Computed values

At the PBE level, a (001)-oriented B1 scandium monophosphide surface (15.9 Å film) shows a mean nearest-neighbour distance of 2.629 Å, a z$_{max}$ − z$_{min}$ of the slab's atomic positions of 13.45 Å and a shortest interatomic contact of 2.572 Å.
According to r2SCAN, a freestanding sheet of Ga$_{8}$TeSe$_{3}$S$_{4}$ has a mean nearest-neighbour distance of 2.414 Å, a thickness excluding van der Waals radii of 4.916 Å, a length of lattice vector a of 7.438 Å, an avg. distance from Se to its 3 NNs of 2.439 Å and an avg. distance from Te to its 3 NNs of 2.608 Å.
According to PBE, a freestanding sheet of Sn$_{4}$ZrHfS$_{12}$ has a mean nearest-neighbour distance of 2.574 Å, a thickness excluding van der Waals radii of 2.971 Å, a length of lattice vector a of 7.361 Å, a b of 9.816 Å, an avg. distance from Hf to its 6 NNs of 2.574 Å and an avg. distance from Zr to its 6 NNs of 2.590 Å.
According to PBE, a (110)-oriented Al$_{3}$Rh surface (#123) (6.1 Å film) has a mean nearest-neighbour distance of 2.616 Å, a z$_{max}$ − z$_{min}$ of the slab's atomic positions of 4.182 Å and a shortest interatomic contact of 2.545 Å.
According to PBE, a freestanding sheet of AlB$_{3}$N$_{4}$ has a mean nearest-neighbour distance of 1.501 Å, a thickness excluding van der Waals radii of 0.000 Å, a length of lattice vector a of 5.361 Å, an avg. distance from B to its 3 NNs of 1.496 Å and an avg. distance from Al to its 3 NNs of 1.711 Å.
According to rev-vdW-DF2, a freestanding sheet of boron antimonide (#42) (1 layer) has a mean nearest-neighbour distance of 2.150 Å, a thickness excluding van der Waals radii of 0.000 Å and a length of lattice vector a of 3.725 Å.
At the r2SCAN level, a (010)-oriented AlSc$_{3}$N$_{4}$ surface (#12) (7.7 Å film) shows a mean nearest-neighbour distance of 2.040 Å, a z$_{max}$ − z$_{min}$ of the slab's atomic positions of 6.162 Å and a shortest interatomic contact of 1.874 Å.
At the PBEsol level, the (010) surface of FeB-type LaSi (Pnma) (4.0 Å film) shows a mean nearest-neighbour distance of 2.675 Å, a z$_{max}$ − z$_{min}$ of the slab's atomic positions of 2.131 Å and a shortest interatomic contact of 2.363 Å.
According to r2SCAN, a (110)-oriented B1 lanthanum monotelluride surface (13.6 Å film) has a mean nearest-neighbour distance of 3.185 Å, a z$_{max}$ − z$_{min}$ of the slab's atomic positions of 11.73 Å and a shortest interatomic contact of 3.088 Å.
At the r2SCAN level, a (11-20)-oriented RbPb2AsBr2 surface (P-6m2) (6.4 Å thick) shows a mean nearest-neighbour distance of 3.036 Å, a z$_{max}$ − z$_{min}$ of the slab's atomic positions of 5.045 Å and a shortest interatomic contact of 2.761 Å.
According to PBEsol, the (11-20) surface of LuScPCl (R3m) (3.8 Å film) has a mean nearest-neighbour distance of 2.516 Å, a z$_{max}$ − z$_{min}$ of the slab's atomic positions of 2.752 Å and a shortest interatomic contact of 2.480 Å.
At the PBE+D3(BJ) level, a sheet of BiSbSeTe2 (R3m) (2 layers) shows a mean nearest-neighbour distance of 3.014 Å, a thickness excluding van der Waals radii of 17.05 Å and an average layer spacing d$_{avg}$ of 9.897 Å.
According to PBE, the (010) surface of GaAl2P2As (Imm2) (5.9 Å film) has a mean nearest-neighbour distance of 2.380 Å, a z$_{max}$ − z$_{min}$ of the slab's atomic positions of 4.350 Å and a shortest interatomic contact of 2.346 Å.
According to PBEsol, a (11-20)-oriented GaInSbAs surface (#156) (6.4 Å film) has a mean nearest-neighbour distance of 2.563 Å, a z$_{max}$ − z$_{min}$ of the slab's atomic positions of 5.117 Å and a shortest interatomic contact of 2.456 Å.
At the PBEsol level, a sheet of Sc3Sb3Se2STe6 shows a mean nearest-neighbour distance of 2.827 Å, a thickness excluding van der Waals radii of 6.791 Å, a length of lattice vector a of 7.010 Å, an avg. distance from Se to its 6 NNs of 2.925 Å and an avg. distance from S to its 6 NNs of 2.868 Å.
According to LDA, a (111) surface slab of gold (about 12 Å thick, with Fe for the outermost Au) has a mean nearest-neighbour distance of 2.665 Å, a thickness excluding van der Waals radii of 8.778 Å and a nearest-neighbour distance from a substitution site to the rest of the slab of 2.615 Å.
According to PBEsol, a (110) film of SnSeS (about 8 Å thick ({100} on the underlying cubic axes), with Te for the outermost S) has a mean nearest-neighbour distance of 2.592 Å, a thickness excluding van der Waals radii of 6.599 Å and a nearest-neighbour distance from a substitution site to the rest of the slab of 2.744 Å.
According to PBEsol, a (110)-oriented SnCoSc surface (#69) (6.8 Å film) has a mean nearest-neighbour distance of 2.538 Å, a z$_{max}$ − z$_{min}$ of the slab's atomic positions of 6.521 Å and a shortest interatomic contact of 2.378 Å.
At the PBEsol level, a (001)-oriented rocksalt yttrium monoselenide surface (11.4 Å film) shows a mean nearest-neighbour distance of 2.845 Å, a z$_{max}$ − z$_{min}$ of the slab's atomic positions of 9.198 Å and a shortest interatomic contact of 2.806 Å.
At the PBEsol level, a (010)-oriented Ta$_{2}$HfC$_{3}$ surface (#71) (9.0 Å film) shows a mean nearest-neighbour distance of 2.160 Å, a z$_{max}$ − z$_{min}$ of the slab's atomic positions of 6.798 Å and a shortest interatomic contact of 2.057 Å.
At the PBE level, a (001) surface slab of Sn$_{4}$Au (about 10 Å thick, with In for the outermost Sn) shows a mean nearest-neighbour distance of 2.793 Å, a thickness excluding van der Waals radii of 8.395 Å and a nearest-neighbour distance from a substitution site to the rest of the slab of 2.775 Å.
According to PBEsol, a (010)-oriented Ti$_{3}$SeS$_{2}$ surface (#8) (6.5 Å film) has a mean nearest-neighbour distance of 2.408 Å, a z$_{max}$ − z$_{min}$ of the slab's atomic positions of 5.690 Å and a shortest interatomic contact of 2.350 Å.
At the LDA level, a (11-20)-oriented MoVN$_{2}$ surface (#194) (5.6 Å film) shows a mean nearest-neighbour distance of 1.960 Å, a z$_{max}$ − z$_{min}$ of the slab's atomic positions of 3.998 Å and a shortest interatomic contact of 1.905 Å.
At the PBEsol level, a (110)-oriented NiCoMn$_{2}$ surface (#123) (6.1 Å film) shows a mean nearest-neighbour distance of 2.395 Å, a z$_{max}$ − z$_{min}$ of the slab's atomic positions of 4.090 Å and a shortest interatomic contact of 2.310 Å.
According to PBE, a (101)-oriented Mn$_{2}$LaGe$_{2}$ surface (#139) (3.8 Å film) has a mean nearest-neighbour distance of 2.561 Å, a z$_{max}$ − z$_{min}$ of the slab's atomic positions of 2.878 Å and a shortest interatomic contact of 2.422 Å.
At the PBEsol level, a (110)-oriented Zr$_{2}$Cu surface (#12) (6.0 Å film) shows a mean nearest-neighbour distance of 2.615 Å, a z$_{max}$ − z$_{min}$ of the slab's atomic positions of 4.964 Å and a shortest interatomic contact of 2.454 Å.
According to r2SCAN, the (11-20) face of Cd4SSeTe2 (R3m) (6.6 Å thick) has a mean nearest-neighbour distance of 2.639 Å, a z$_{max}$ − z$_{min}$ of the slab's atomic positions of 5.144 Å and a shortest interatomic contact of 2.476 Å.
According to PBEsol, a (010)-oriented ZnCd$_{3}$Te$_{4}$ surface (#8) (9.0 Å film) has a mean nearest-neighbour distance of 2.679 Å, a z$_{max}$ − z$_{min}$ of the slab's atomic positions of 7.530 Å and a shortest interatomic contact of 2.563 Å.
At the PBEsol level, a (11-20)-oriented LaSr surface (#187) (15.4 Å film) shows a mean nearest-neighbour distance of 3.528 Å, a z$_{max}$ − z$_{min}$ of the slab's atomic positions of 14.45 Å and a shortest interatomic contact of 3.167 Å.
According to PBE, a (110)-oriented TiHfN$_{2}$ surface (#123) (4.4 Å film) has a mean nearest-neighbour distance of 2.123 Å, a z$_{max}$ − z$_{min}$ of the slab's atomic positions of 2.353 Å and a shortest interatomic contact of 2.112 Å.
At the PBEsol level, a (11-20)-oriented InScN$_{2}$ surface (#166) (8.1 Å film) shows a mean nearest-neighbour distance of 2.173 Å, a z$_{max}$ − z$_{min}$ of the slab's atomic positions of 6.450 Å and a shortest interatomic contact of 2.073 Å.
At the PBEsol level, a (100)-oriented PdPtGe$_{2}$ surface (#31) (3.7 Å film) shows a mean nearest-neighbour distance of 2.513 Å, a z$_{max}$ − z$_{min}$ of the slab's atomic positions of 2.773 Å and a shortest interatomic contact of 2.513 Å.